According to GGA-PBE, orthorhombic AcSbTe (#62) has a formation energy of -1.24 eV/atom. According to an optimally tuned hybrid (PBE-based), orthorhombic CsSrBr₂Cl (#63) has a tuned share of exact exchange at short range of 51.4 % and a spread of the Wannier function that it's tuned on of 1.98 Å². At the r2SCAN+U level, rhombohedral Mg₃Mn₄O₈ (#166) shows a largest atomic moment of 4.24 μB, a magnetisation of 0.00 T and a lead of parallel spins over the best other order of -28 meV per magnetic atom. At the r²SCAN level, cubic Rh₂O₃ (#206) shows a density of 7.73 g/cm³, an energy above competing phases of 139 meV/atom and a cohesive energy of 4.64 eV/atom. When Rh2O3 (phase not stated) is measured, the density is 8.2 g/cm³ (described as amorphous powder). According to r²SCAN, orthorhombic RbPaF₆ (#67) has a density of 4.96 g/cm³, an energy above competing phases of -38 meV/atom and a cohesive energy of 5.42 eV/atom. At the r²SCAN level, monoclinic LiInS₂ (#8) shows a formation energy of -1.12 eV/atom. At the r²SCAN level, Fe2NiB (Pnma) shows a density of 7.70 g/cm³, an energy above competing phases of 72 meV/atom, a cohesive energy of 5.19 eV/atom and a states at Fermi level of 0.50 per eV per atom. At the HSE level, tetragonal Na₂Ti₂Sb₂O (#139) shows a calculated band gap of 0.00 eV. According to vdW-DF-cx, RhTeI (P63mc) has a density of 7.38 g/cm³. At the r²SCAN level, orthorhombic Mn₃Co₅NiGe₃ (#44) shows a density of 8.74 g/cm³, an energy above competing phases of -16 meV/atom, a cohesive energy of 4.43 eV/atom and a states at Fermi level of 0.23 per eV per atom. At the r2SCAN+U level, elpasolite Cs₂KFeF₆ (remark: the magnetic order is undecided) shows a net magnetic moment of 0.50 μB/atom. At the r2SCAN+U+rVV10 level, Rh2O3(II)-type Fe₂O₃ shows a calculated band gap of 2.12 eV. Experiment gives Fe2O3 (hematite, R-3c) a band gap of 2.2 eV (direct). At the r2SCAN+rVV10 level, monoclinic Tl₂PbCdSe₄ (#5) shows a formation energy of -0.48 eV/atom. According to r²SCAN, hexagonal CaRu₃Ge₂ (#191) has a volume of 17.1 Å³/atom. According to r²SCAN, ThCo2Sn (Fm-3m) has a density of 10.51 g/cm³, an energy above competing phases of 132 meV/atom, a cohesive energy of 4.86 eV/atom and a states at Fermi level of 0.39 per eV per atom. At the GGA-PBE level, hexagonal YGa₂ (#191) shows a net magnetic moment of 0.00 μB/atom.